When an In atom (bonded to 5 O at 2.05 to 2.22 Å) in amorphous 4:2:3 indium-gallium-zinc oxide (quenched, defect-free, sample ID 3) is calculated with DFT (r2SCAN) (remark: such values missed their lab check, which had only other elements; a learned potential made the glass), the quadrupole coupling C_Q of ¹¹⁵In is 207 MHz and the field-gradient asymmetry η is 0.68.
We ran DFT (r2SCAN) on an O atom (bonded to 2 In and 1 Ga; 2.58 Å from the defect) at interstitial H (charge -1; as a hydroxyl; nearest metals Ga at 2.3 Å, In at 2.6 Å, Zn at 3.0 Å, Ga at 3.1 Å and In at 3.1 Å) in low-density amorphous InGaZnO4 (4.75 g/cm³) (remark: not checked against measurements; a learned potential made the glass; metals trap two of the electrons, and in HSE06 such forms are almost never as stable as charge +1; without the cell's charged background, about 0.2 eV higher per unit of positive charge; with the core hole its sign may differ) and found that its initial-state O 1s binding-energy shift (relative to its element's mean in the defect-free film) is -0.42 eV and its initial-state O 1s binding-energy shift (relative to the same atom without the defect) is -0.48 eV.
We ran r²SCAN-D4/SMD//B3LYP-D4 on the aqueous cleavage of the Si-O bond of Si(OH)-O at a corner of the cube Si8O12, whose other corners bear H (a cluster model of SiO2) by HF2⁻ (3 additional explicit H₂O, etchant at 1 mol L⁻¹, associative reaction path) (remark: this method missed its lab check; the change with temperature is unreliable) and found that its log10 of the Eyring rate per bond in s⁻¹ (80 °C, 1 mol/L of etchant) is 4.4.
We ran r²SCAN+rVV10//rev-vdW-DF2 on an adlayer of CH3 on Ru/Si-terminated CsCl-type RuSi(110) (0.97 nm² cell) (remark: not checked against measurements; the surface itself rearranges; a forced packing, past saturation) and found that its mean adsorption energy per adsorbate (negative if bound) (11.3 per nm²) is -1.25 eV and its mean adsorption energy per adsorbate (negative if bound) (12.3 per nm²) is -1.08 eV.
When gaseous SiFCl (name: chlorofluorosilylene) is calculated with binary-encounter-Bethe (BEB) theory on Hartree-Fock orbitals with an ωB97M-V threshold (remark: not checked against measurements), the total electron-impact ionization cross section at 100 eV is 6.62 Å², the total electron-impact ionization cross section at 200 eV is 5.28 Å², the total electron-impact ionization cross section at 500 eV is 3.13 Å² and the total electron-impact ionization cross section at 1000 eV is 1.91 Å².
We ran ωB97M-V//PBE0-D3(BJ) on the gas-phase reaction Zr(NMe2)3(acac) → Zr(NMe2)2(acac) + NMe2 (acac: acetylacetonato) (remark: not checked against measurements) and found that its bond dissociation enthalpy at 298 K is 308.2 kJ/mol, its Gibbs energy of reaction at 298 K and 1 bar is 248 kJ/mol, its Gibbs energy of reaction at 500 K and 1 bar is 207 kJ/mol and its Gibbs energy of reaction at 700 K and 1 bar is 166 kJ/mol.
When amorphous indium gallium oxide (1:5 In:Ga) with one O replaced by F (at an O site with original bond lengths of 1.87 and 1.89 Å (Ga–O) and 2.13 Å (In–O)) is calculated with HSE06 (relaxed in HSE06) (remark: a learned potential made the glass; not checked against measurements; one site in one model), the transition level below conduction band (+1/-1) is -0.44 eV.
We ran HSE06-D3(BJ)//r²SCAN+rVV10 on the reaction GeH4(g) → GeH3* + H* (dissociative adsorption; GeH3 goes to the C atom and H to the Si atom) at an atom of a step's edge and the lower terrace's nearest (bare C and bare Si) on bilayer-stepped 4H-SiC(0001), otherwise H-saturated (2.62 nm² slab cell) (remark: r2SCAN+rVV10 missed its lab check on barriers; a barrierless path may exist; a lower path may exist) and found that its activation barrier (from the adsorbed state) is 0.07 eV, its transition-state energy (relative to the separated reactants) is -0.27 eV, its reverse barrier is 3.22 eV and its overall barrier (largest rise from any state to a later one) is 0.07 eV.
We ran r²SCAN+rVV10 on r²SCAN geometries on one impact of a neutral 35 eV Ar atom on bare Cu(111) surface (incident along the normal, on a line that passes 0.71 Å from Cu at the top and 1.90 Å from Cu at the top, slab at 0 K, at the moment of the greatest force on the projectile) (remark: not checked against measurements; one trajectory, not a mean) and found that its potential energy (relative to the slab at rest and the projectile far away) is 18.12 eV.
We ran RPBE on r²SCAN+rVV10 geometries on one Hf atom on free-standing pristine hexagonal bilayer SiO2 (remark: not checked against measurements; assumes that the spin changes freely; a lower state that displaces an atom of the sheet isn't counted) and found that its barrier to pass through the sheet from its deepest site is 1.99 eV.
When a surface Hf atom (bonded to 6 O, and to N of the adsorbate; 1.5 Å below the adsorbate-free surface's top heavy atom) beside intact adsorbed NEt3 on hydroxylated m-HfO2(-111) with terminal and bridging OH coverages of 2.3 and 2.3 nm⁻² (coverage = 0.76/nm2) is calculated with r²SCAN+rVV10, the shortest bond length Hf-O is 2.06 Å, the longest bond length Hf-O is 2.20 Å and the bond length Hf-N (to the adsorbate) is 2.62 Å.
We ran HSE06 (relaxed in HSE06) on a substitutional nitrogen impurity (N_O) in amorphous In-Ga-Zn-O of composition In:Ga:Zn = 1:1:2 (originally four-coordinate O site, 2.04 Å to In, 2.07 Å to Zn, 2.10 Å to Zn, 2.17 Å to In) (remark: a learned potential made the glass; not checked against measurements, and a related check on crystals missed; the RPA puts such levels lower in energy; one site in one model) and found that its transition level below conduction band (+1/-1) is 0.84 eV.
When methylsilane adsorbed on NH2/OH/NH-terminated amorphous Si2N2O (1.7, 3.4 and 3.4 groups/nm², respectively) (lateral cell area: 1.18 nm²) is calculated with r²SCAN+rVV10 (remark: one patch of a glass that a learned potential made; the slab has a lower form), the change in the cell's dipole moment on adsorption (positive if its positive end points outward) is 0.00 e Å, the zero-point correction to the adsorption energy is 0.03 eV and the harmonic entropy of adsorption (250 °C, 1 bar) is -129 J/(mol K).
We ran r²SCAN+rVV10 on one Ne atom in non-crystalline SiBCN with 8 atom % H (represented by Si28B24N54C8H10) (bottleneck geometry for a single cell: centre to nearest atom of the empty glass 1.85 Å, ring composition 4 Si, 3 B and 7 N, shortest guest–glass separation Ne···N 2.25 Å) (remark: not checked against measurements; the glass is a bond-switching model) and found that its barrier to permeation (highest point of the easiest path through the glass, relative to the free gas) is 1.58 eV, its barrier to diffusion (highest point of the easiest path through the glass, relative to the lowest site) is 1.77 eV and its zero-point correction to the barrier to permeation is 0.04 eV.
We ran ωB97M-V//PBE0-D3(BJ) on gaseous Mo(OEt)4 and found that its energy of the broken-symmetry singlet relative to the triplet is 20.6 kJ/mol.
When the reaction O-GaEt2* + H2O → O-GaEt(OH)* + C2H6 (co-reactant's ligand exchange; following O-H* + GaEt3 → O-GaEt2* + C2H6; the grafted Ga is bonded to one O and one OH of the surface) on hydroxylated α-cristobalite SiO2(101) with 4.9 single silanols per nm² (1.63 nm² slab cell) is calculated with ωB97M-V//r²SCAN+rVV10 with a CCSD(T) cluster correction (remark: not checked against measurements), the adsorption energy before reaction (negative if bound) is -0.85 eV, the reaction energy (from the separated reactants to the separated products) is -0.61 eV, the reaction energy (from the separated reactants to the adsorbed products, before desorption) is -0.80 eV and the desorption energy of the gaseous product is 0.19 eV.